Simulation summary

Compound & Space group & System & Functional & Energy of substitution [eV] \\
\hline
BiSb5Se2Te7 & P3m1 & S substituting for Se (3-fold site), 1 in 6 & rVV10 & -0.06 \\